Formula; Space group; System; Method; Remark; Result; measured
TaNi6Cu5; P2/m; -; PBEsol; -; bulk modulus K 206 GPa; -
Lu3Te2SeH3; R32; -; SCAN+rVV10; doubtful; effective mass of electrons 0.31 m_e; -
La3GaO; R-3m; substitutional S on the O site, site fraction 1/7; HSE06; -; density of electronic states g(E) within roughly 0.4 eV on either side of the Fermi level 0.515 states/eV per atom; -
CoTeI; Pmmn; two-dimensional (2D) nanosheet, 3-layer; r2SCAN+rVV10; -; "mean NN distance 2.549 angstrom; separation of the outermost nuclei along the surface normal 22.50 angstrom; mean interlayer spacing ⟨d⟩ 8.323 angstrom"; -
baddeleyite titanium dioxide; -; -; HSE06; -; "theoretical largest spacing between adjacent energy levels near the Fermi level 3.931 eV; theoretical energy of the lowest unoccupied state relative to the highest occupied state 3.931 eV"; TiO2 (phase not stated): band gap = 3.0 eV (bulk)
In2Ge; Fm-3m; (1 1 0) surface plane, 7.2 Å thick; PBEsol; doubtful; density of electronic states g(E) within roughly 0.2 eV on either side of the Fermi level 0.554 states/eV per atom; -
PdAgZnIn; F-43m; (1 1 0) surface plane, 9.0 Å thick; HSE06; doubtful: it includes the strain energy of another functional's geometry; surface energy per unit area 0.8 J m-2; -
W2Mo5CrN8; P3m1; substitutional C on the N site (site 5 of 8), x_C = 4.17%; r2SCAN+rVV10; -; density of electronic states g(E) within roughly 0.4 eV on either side of the Fermi level 0.442 states/eV per atom; -